Simulation summary

AlB2N3 [Cm], +1.2% biaxial strain in the (001) plane; HSE06@PBE; theoretical bandgap: 4.34 eV